Computed values

PBEsol+DMFT at 600 K, paramagnetic predicts that ScTi₉N₉ [P-1, No. 2] has a DMFT quasiparticle mass enhancement m*/mb of 1.18, a DMFT electronic specific heat coefficient per formula unit of 22.8 mJ/(mol K²), a maximum instantaneous local moment along a single axis (DMFT) of 1.47 μ_B, a max. long-lived local moment mz (DMFT, PM phase) of 0.11 μ_B and a paramagnetic DMFT band gap of 0.0 eV.
DFT (r2SCAN) gives CaTiVCoCu [P-3m1] a density of 4.50 g/cm³, an energy above the convex hull of competing phases of 88 meV atom⁻¹, a cohesive energy of the solid of 4.13 eV atom⁻¹ and a Fermi-level density of states of 0.68 per eV per atom.
r²SCAN+rVV10 predicts that Zr₃TaS₈ [R-3m, No. 166] has a density of 4.42 g/cm³, an energy above the convex hull of competing phases of 38 meV atom⁻¹, a cohesive energy of the solid of 5.85 eV atom⁻¹ and a Fermi-level density of states of 0.33 per eV per atom.
DFT (r2SCAN) gives ZnScNb2N5 [P3m1] a formation enthalpy of -1.11 eV atom⁻¹.
DFT (r2SCAN) gives HfMoFeCo₃Al₂ [Pmm2, No. 25] a density of 8.81 g/cm³, a cohesive energy of the solid of 5.10 eV atom⁻¹ and a Fermi-level density of states of 0.267 per eV per atom.
DFT (r2SCAN) gives LiSi₂N₃ [Cc, No. 9] a G-modulus of 128 GPa and a Young modulus of 311 GPa.
r²SCAN+rVV10 predicts that HgAl₂O₄ [P2₁/c, No. 14] has a density of 6.70 g/cm³ and a cohesive energy of the solid of 5.34 eV atom⁻¹.
r²SCAN+rVV10 fit to orders gives CuMnVSe4 [Imma] (transition: Curie) a TC^MFA (total-energy mapping) of 698 K, a Weiss constant from a fit to ordered spin states of 595 K, a spin-wave bandwidth from exchange constants fitted to magnetic orderings of 280 meV and a spin wave stiffness coefficient from exchange constants fitted to spin configurations of 543 meV Å².
DFT (r2SCAN) predicts that Sr₅CoP₄ [C2/m, No. 12] has a formation enthalpy of -1.08 eV atom⁻¹.
r²SCAN+rVV10 gives CoBTe₃ [P-3m1, No. 164] a formation enthalpy of -0.02 eV atom⁻¹.
DFT (r2SCAN) gives Al2WO6 [P42/mnm] a G-modulus of 144 GPa and a Young modulus of 361 GPa.
r²SCAN+U+rVV10 gives MoSeF₇ [P3m1, No. 156] a mean atomic volume of 15.6 Å^3/atom.